Compound, Case, Functional, Remark, E_seg relative to a substitutional site in bulk Mo (negative if bound) [eV]
Cl at a Σ = 19 (116)[1-10] symmetric tilt GB in body-centred cubic Mo, "on a Mo site at a distance of 0.9 Å from the grain boundary plane, 1 solute atom per 0.61 nm² of boundary", r2SCAN, this method missed its lab check, -2.18